According to r2SCAN, Sr2In5Al3 (No. 115) has a CIELAB lightness L* of 82, an a* (CIELAB colour) of 2, a b* value of -7 and a C*ab of 7.
At the r2SCAN level, Ba2Pd2Sn (No. 43) shows a per-atom electron population of the occupied Sn(5p) states of 3.6 and a tin 5p band centre (filled states only, Fermi level at zero) of -2.23 eV.
According to r2SCAN, NbIr (No. 11) has a real part of the dielectric constant at a wavelength of 633 nm of 6.6 and an optical dielectric constant (imaginary part, 633 nm) of 25.
At the r2SCAN level, Ti2RuIr (No. 123) shows a Ti 3d PDOS at EF (states/eV/Ti atom) of 0.81, a Ru 4d PDOS at EF (states/eV/Ru atom) of 0.46 and an Ir 5d PDOS at EF (states/eV/Ir atom) of 0.37.
According to r2SCAN, Sc3CSb (Cmmm) has a mean atomic volume of 18.9 Å3/atom.
At the r2SCAN level, Y3Ni2Cu (P4/mmm) shows a CIELAB lightness L* of 71, an a* (CIELAB colour) of 2, a b* value of 4 and a C*ab of 5.
According to r2SCAN+rVV10, KNaTl2Cl8 (I-4) has an electron DOS mass mde of 0.59 m_0, an electron effective density of states (Nc) at room temperature of 1.1e+19 per cm³, an energy offset of the second conduction band from the first of 0.85 eV, a mh of 5.8 m_0, a m*_DOS,h of 12 m_0 and a valence band effective density of states Nv at room temperature of 1.1e+21 per cm³.
At the r2SCAN+rVV10 level, Tl2HgPuSe4 (No. 10) shows an E(VB) − E(VB−1) in the spin channel of the valence-band maximum of 0.13 eV.
At the r2SCAN shifted to the HSE06 gap level, Na2PuSbS4 (P2/m) shows a refractive index at 589 nm normal to the ab plane of 2.53, a na(589 nm) of 2.86 and an index of refraction along b at a wavelength of 589 nm of 2.90.
At the r2SCAN level, LaNiIO6 (No. 149) shows a size of the spin moment per nickel atom with spin-orbit interaction included of 1.65 Bohr magnetons.
At the r2SCAN + spin-orbit coupling level, BaCaZnF6 (Imma) shows a valence-band spin splitting Δv of 0.00 meV, a VB spin-splitting coefficient α of 0.00 eV Å, a spin-splitting energy ΔE (CB) of 0.00 meV and a spin-splitting coefficient α for conduction electrons of 0.00 eV Å.
According to HSE06, Rb4GeO4 (No. 14) has a calculated band gap Eg of 4.21 eV.
According to r2SCAN+rVV10, Ce5Sb3 (P63/mcm) has a nearest-neighbour bond length d(Ce–Sb) of 3.19 Å and a minimum Ce–Ce interatomic distance of 3.22 Å.
At the r2SCAN level, YAu2Zn4 (No. 136) shows a per-atom electron population of the occupied Y(4d) states of 2.4, an yttrium 4d band centre (filled states only, Fermi level at zero) of -2.74 eV, a per-atom electron population of the occupied Au(5d) states of 9.7, a gold 5d band centre (filled states only, Fermi level at zero) of -5.42 eV, a per-atom electron population of the occupied Zn(3d) states of 10 and a zinc 3d band centre (filled states only, Fermi level at zero) of -7.75 eV.
According to r2SCAN, ZrZnGe (No. 139) has a per-atom electron population of the occupied Zr(4d) states of 3.4, a zirconium 4d band centre (filled states only, Fermi level at zero) of -2.69 eV, a per-atom electron population of the occupied Zn(3d) states of 9.9, a zinc 3d band centre (filled states only, Fermi level at zero) of -8.13 eV, a per-atom electron population of the occupied Ge(4s) states of 1.4 and a germanium 4s band centre (filled states only, Fermi level at zero) of -9.52 eV.
According to r2SCAN, Ru2AlSb (No. 225) has an imaginary part of the interband dielectric function at 0.5 eV of 70, an imaginary part of the interband dielectric function at 0.75 eV of 26, an imaginary part of the interband dielectric function at 1 eV of 20, an imaginary part of the interband dielectric function at 1.25 eV of 19, an imaginary part of the interband dielectric function at 1.5 eV of 16 and an imaginary part of the interband dielectric function at 2 eV of 15.